Simulation summary

crystal & method & remark & thermochemical reaction threshold ΔE(0 K) [eV] \\
\hline
OsBr2⁻ formation by electron attachment to gas-phase OsBr3 with loss of a neutral bromine atom & PBE0-D3(BJ)//ωB97X-D3(BJ) & not checked against measurements & -0.03 \\